First-principles data

| Crystal | Symmetry | Case | Method | Remark | Electron band mass [m0] |
|---|---|---|---|---|---|
| C₆FI₂N₃O₆ | C2 | - | N12 | doubtful | 3.98 |
| delafossite ScCuO2 | R-3m | - | GLLB-SC | - | 0.74 |
| lead titanium oxide (PbTi₄O₉) | C2 | - | r2SCAN+rVV10 | - | 4.02 |
| NaClF | I4/mmm | (110) in-plane biaxial strain of -0.8% | DFT (PBEsol) | - | 0.88 |
| ZrMo₂O₈ (zirconium(IV) molybdate) | C2/m | +0.8% [001] uniaxial strain | TASK | - | 1.05 |
| LiLuNiGe | F-43m | - | r2SCAN meta-GGA | - | 0.52 |
| Cd₆S₂SeTe₃ | Cm | - | MS2 | - | 0.09 |
| strontium titanium tin oxide (Sr₃TiSnO₇) | I4mm | - | DFT (PBEsol) | - | 0.64 |
| HfPoSe₄ | P2/m | - | DFT-LDA | doubtful | 0.23 |
| SrCaW2O8 | I-4 | - | TPSS | doubtful | 3.40 |
| CrAlF6 | R-3 | - | LDA+U | - | 3.40 |
| magnesium sodium tin selenide (MgNa₂SnSe₄) | I-4 | lattice parameters set to MgAg₂SnSe₄ values | HSE06 hybrid DFT | - | 0.30 |